Calculated properties

HSE06-D3(BJ)//r2SCAN+rVV10 run on otherwise clean (101̄0)-oriented GaN surface, reaction GaCl2* → GaCl* + Cl* (decomposition of an adsorbed fragment; the group's Cl moves to a surface N atom that is two bonds from its site, and its Ga atom bonds to a surface Ga atom that is three or more bonds from its site) at two bonded surface atoms (Ga-H and N-GaCl2), in-plane supercell area 1.32 nm² (remark: r2SCAN+rVV10 missed its lab check on barriers; a higher saddle may lie on the way; a spin crossing wasn't calculated; the surface rearranged as it relaxed) finished: barrier height = 3.06 eV, reverse reaction barrier = 0.65 eV
HSE06-D3(BJ)//r2SCAN+rVV10 run on α-cristobalite SiO₂(101) with 4.9 Q3 silanols (single Si-OH) per nm², reaction O-Ni(EtCp)* + H2O → O-Ni(OH)* + EtCpH (co-reactant's ligand exchange; following O-H* + Ni(EtCp)2 → O-Ni(EtCp)* + EtCpH; the grafted Ni is bonded to one O and one OH of the surface), in-plane supercell area 1.63 nm² (remark: r2SCAN+rVV10 missed its lab check on barriers; a lower path may exist) finished: E_a from the adsorbed state = 1.22 eV, apparent barrier referenced to separated reactants = 0.43 eV, barrier for the back reaction of the adsorbed products = 0.38 eV, max(E_j − E_i) over all states i and later states j of the reaction path, including the desorbed state = 1.62 eV
HSE06-D3(BJ)//r2SCAN+rVV10 run on amorphous Si₃N₄ slab bearing 4.3 NH₂ and 4.3 NH per square nanometer of surface, etch step (*N)2(*NH)Si(NH2) + HF(g) → (*N)(*NH)SiF(NH2) + *NH (HF breaking the Si-N back bond (to *N), with a neighbouring group of the surface as the proton's relay), reaction site: Si, initial bonds to N: 1.71, 1.71, 1.81 and 1.85 Å, bond broken: 1.85 Å, cell area: 1.16 nm² (remark: r2SCAN+rVV10 missed its lab check on barriers; a higher saddle may lie on the way; its edge-sharing tetrahedra may be unusually reactive; one patch of a glass that a learned potential made; one site of one small amorphous model; the saddle covers only a later part of the step; the surface is metastable, as it has a lower form) finished: E_TS − E_intermediate = 1.02 eV, ΔE‡ measured from the separated reactants = 0.15 eV
r2SCAN+rVV10 run on slab of Si(111) whose top-layer atoms are each capped with one H, etch step (*Si)2SiI2 + I2(g) → (*Si)SiI3 + *SiI (I2 breaking the Si-Si back bond; once the site has reacted with 1 HI), A_cell = 1.15 nm² (remark: this method missed its lab check on barriers; a lower path may exist; other bonds change too; the saddle covers only part of the step) finished: E_a (from the adsorbed state) = 2.01 eV, ΔE‡ measured from the separated reactants = 1.45 eV, ΔE‡_rev (from an intermediate) = 0.30 eV, effective barrier (largest energy rise from an earlier to a later state along the pathway) = 2.01 eV
r2SCAN+rVV10 run on otherwise bare Ge(111) (2×2) adatom surface, reaction I* + H* → HI(g) (recombinative desorption) at an adatom and the nearest rest atom (Ge-I and Ge-H), in-plane supercell area 1.66 nm² (remark: this method missed its lab check on barriers; no saddle was found) finished: barrier height = 1.75 eV
HSE06-D3(BJ)//r2SCAN+rVV10 run on otherwise chlorine-terminated Si(001) 2x1 surface with rebonded SB-type steps, reaction H* + H* → H2(g) (recombinative desorption) at two neighbouring rebonded atoms at a step's foot (Si-H and Ge-H), in-plane supercell area 4.73 nm² (remark: r2SCAN+rVV10 missed its lab check on barriers) finished: barrier height = 2.00 eV, barrier for the back reaction of the adsorbed products = 0.03 eV, max(E_j − E_i) over all states i and later states j of the reaction path, including the desorbed state = 2.05 eV
HSE06-D3(BJ)//r2SCAN+rVV10 run on 2D h-BN (one layer), reaction H2O → OH* + H* (dissociative adsorption), A_cell = 1.35 nm² (remark: r2SCAN+rVV10 missed its lab check on barriers) finished: activation energy E_a measured from the adsorbed state = 1.59 eV, E(TS) − E(separated reactants) = 1.46 eV, reverse barrier height = 0.31 eV, effective barrier (largest climb from any state to a later one along the reaction path) = 1.59 eV
RPBE//r2SCAN+rVV10 run on bare amorphous Al2O3, ligand transfer O* + TiF4 → O-TiF3* + F*, which hands F to a top Al atom (originally bonded to 3 O), 1.11 nm² cell (remark: not checked against measurements; a higher saddle may lie on the way; one patch of a glass that a learned potential made) finished: E_a from the adsorbed state = 0.70 eV, energy of the TS referenced to the separated reactants = -0.70 eV